Task: estimate the HISS result for the (110) Sn₂Zr₃Se₈ surface (C2/m) (film thickness 20.0 Å).
Answer: ionization potential 5.84 eV

Task: estimate the hybrid DFT (HSE06) result for the (11-20) YInSnBr₆ surface (P312) (film thickness 7.4 Å).
Answer: computed band gap 3.78 eV

Q: What does PBEsol+DMFT give for the (11-20) Ti₄CuAl₃ surface (R3m) (film thickness 4.3 Å)?
A: The computed band gap is 0.00 eV.

Q: What does PET-OMat-S (machine-learned potential) give for the (100) Pd₅Sn surface (C2/m) (film thickness 12.4 Å)?
A: The surface energy is 1.39 J/m².

Task: estimate the DFT (PBEsol) result for the Sb_Se defect in Cu₃PSe₄ (P-43m) (on 1 of 16 sublattice sites).
Answer: density of states within about 0.4 eV of the Fermi level 0.395 states/eV per atom

Task: estimate the PET-OMat-S (machine-learned potential) result for Ni₂SnSb (Pbcm).
Answer: volume 17.4 Å³ per atom

Task: estimate the DFT (r2SCAN) result for the Re_Cr defect (12-fold site) in Cr₂₃C₆ (Fm-3m) (on 1 of 23 sublattice sites).
Answer: lattice constant a 10.53 Å, mean distance from the doped site to its 12 nearest neighbours 2.551 Å and change in volume per atom 1.272 %

Q: What does DFT (r2SCAN) give for a neutral Mn-on-Se antisite in CuMn2InSe4 (I-42m) (32-atom cell) (remark: doubtful: the moment doesn't fit the electron count, so bands are partly filled on this k-mesh)?
A: The net spin moment of the cell is 4.828 μB and the largest spin moment on one atom is 4.285 μB.

Task: estimate the DFT (r2SCAN) result for VPt₉Pd₂ (P4/mmm).
Answer: density of states within about 0.4 eV of the Fermi level 1.254 states/eV per atom

Task: estimate the hybrid DFT (HSE06) result for zinc-blende ScN (F-43m).
Answer: shear modulus (Hill average) 50.43 GPa, Young's modulus (Hill average) 136.2 GPa, elastic constant C11 186.1 GPa, elastic constant C12 135.4 GPa, elastic constant C44 79.76 GPa and Poisson's ratio (Hill average) 0.351

Q: What does DFT (r2SCAN) give for the Li_Pt defect in isoferroplatinum (FePt₃) (on 1 of 24 sublattice sites) (remark: not the ground state)?
A: The density of states within about 0.4 eV of the Fermi level is 0.720 states/eV per atom, the spin polarisation near the Fermi level is -33.25 %, the net spin moment of the cell is 36.62 μB and the largest spin moment on one atom is 3.565 μB.

Task: estimate the BEEF-vdW result for the Sn_Rh defect in Rh (on 1 of 27 sublattice sites).
Answer: density of states within about 0.4 eV of the Fermi level 1.471 states/eV per atom

Task: estimate the hybrid DFT (HSE06) result for CaIr₄Zn₈ (I4/mmm).
Answer: elastic constant C33 281.8 GPa, elastic constant C44 67.54 GPa and Poisson's ratio (Hill average) 0.293

Q: What does DFT (r2SCAN) give for Ag₂CuTaTe₄ (P-42m)?
A: The lattice constant a is 6.392 Å and the lattice constant c is 6.040 Å.

Task: estimate the DFT (PBEsol) result for the (010) GeS₂ surface (Fdd2) (film thickness 9.4 Å).
Answer: surface energy 0.26 J/m²

Task: estimate the DFT (r2SCAN) result for the (110) surface of Co2Si (Pnma) (7.3 Å film).
Answer: work function 4.65 eV

Task: estimate the DFT (r2SCAN) result for La₂RuNi₃ (R-3m).
Answer: lattice constant a 5.151 Å and lattice constant c 13.12 Å

Task: estimate the hybrid DFT (HSE06) result for the Yᵢ× defect in Y₆UO₁₂ (R-3) (38-atom simulation cell) (remark: doubtful).
Answer: computed widest gap near the Fermi level 1.619 eV

Task: estimate the DFT (PBEsol) result for the (110) LaAsP surface (P2₁/c) (film thickness 10.1 Å).
Answer: work function 3.53 eV

Task: estimate the MEAM (force field) result for TiNi8 (I4/mmm).
Answer: volume 11.4 Å³ per atom

Q: What does hybrid DFT (HSE06) give for Lu₅Ir₂ (C2/c)?
A: The density of states within about 0.4 eV of the Fermi level is 0.650 states/eV per atom.

Task: estimate the DFT (r2SCAN) result for Cd substituting for Zn in CaZnTeO5 (C2/c) (1 in 4) (remark: doubtful).
Answer: lattice constant a 6.770 Å

Task: estimate the HSE03 result for the Vac_Se× defect in a sheet of HgSe (32-atom simulation cell).
Answer: computed widest gap near the Fermi level 1.564 eV and computed gap between filled and empty levels 1.564 eV

Q: What does hybrid DFT (HSE06) give for Al substituting for Si (site 2 of 4) in Sn2GeSi2 (P1) (1 in 12) (remark: doubtful: it includes the strain energy of another functional's geometry)?
A: The substitution energy is 0.55 eV.